{"compound": "tetragonal CsRbSr2P2", "space_group": "No. 99", "method": "LAK", "ΔEf [eV/atom]": -0.86}
{"compound": "trigonal SbGaSO6", "space_group": "No. 149", "method": "r2SCAN+D3(BJ)", "ΔEf [eV/atom]": -1.26}